Calculated properties

## NiFe (space group C2, #5), Co incorporated on the Fe sublattice (CoFe) (site 2 of 3), dopant: Co, 8.33%
DFT (PBEsol) results
density of states within about 0.4 eV of the Fermi energy: 1.015 states/eV per atom
spin polarization around the Fermi energy: -42.78 %
net spin magnetisation per cell: 37.42 Bohr magnetons
maximum site-projected spin moment: 2.584 Bohr magnetons